First-principles data

RPBE + transition-state theory with a kT/h prefactor predicts that a Ga DB (As_2O back-bonded) near Al2O3/In0.5Ga0.5As(001) with cation termination (0.5 Å into the In0.5Ga0.5As from interface 2, the lower cation-terminated (001) face of In0.5Ga0.5As against Al2O3, total charge 0, reaction: Ga-H → bare Ga + H in a nearby bond) (remark: one path at one site in one model; the bonds that change differ from those named; not checked against measurements) has a common logarithm of the forward rate coefficient in s⁻¹, with zero-point correction, at 125 °C of 1.7 and a common logarithm of the forward rate coefficient in s⁻¹, with zero-point correction, at 400 °C of 6.5.